Computed values

V at the Σ5 (310)[001] symmetric tilt grain boundary in fcc Cu, one solute atom per 0.81 nm² by RPBE (remark: the same calculation in r2SCAN missed its lab check) -> impurity segregation energy from substitutional solution in bulk copper, energetically most favourable site (negative if bound) -0.46 eV